DFT (r2SCAN) gives a Zn atom (bonded to 3 O at 1.79 to 1.93 Å) in low-density a-InGaZnO$_4$ (ρ = 5.53 g/cm³) (melt-quench model no. 3, without defects) (remark: such values missed their lab check; a learned potential made the glass) a C_Q (e²qQ/h) of ⁶⁷Zn of 51.6 MHz and a η (EFG) of 0.76.